Calculated properties

amorphous phase of InGaZnO<sub>4</sub> (270 K/ps quench), In atom (neighbours O at 2.01, 2.11, 2.15, 2.19 and 2.37 Å; nearest metal Ga at 3.00 Å; 2.38 Å from the defect) at an O vacancy (charge +2; the missing O was bonded to 1 In, 1 Ga and 2 Zn; nearest metals Ga at 2.2 Å, In at 2.4 Å, Zn at 2.7 Å, Zn at 2.9 Å and Ga at 3.3 Å) / LAK ΔSCF on r2SCAN geometries (remark: not checked against measurements; a learned potential made the glass; without the cell's charged background, about 0.2 eV higher per unit of positive charge) / core-level In 3d binding-energy shift (relative to its element's mean in the defect-free film) 0.83 eV